Simulation summary

We ran HSE06+D3 on cadmium tin phosphide chalcopyrite and found that its energy of formation is -0.13 eV per atom. When CdSnP2 (I-42d) is measured, the formation enthalpy is -89.8 kJ/mol, or -0.233 eV/atom.
When Dy2Hg3 in I4/mmm is calculated with r²SCAN, the energy of formation is -0.51 eV per atom.
When BiWSbO6 in C2 is calculated with HSE, the energy of formation is -1.64 eV per atom.
When wurtzite mercuric selenide in P63mc is calculated with r2SCAN+rVV10, the energy of formation is -0.23 eV per atom. In experiments on HgSe (α, F-43m), the formation enthalpy is -57 kJ/mol (298.15 K, third-law evaluation, uncertainty 20, torsion-effusion vapour pressure).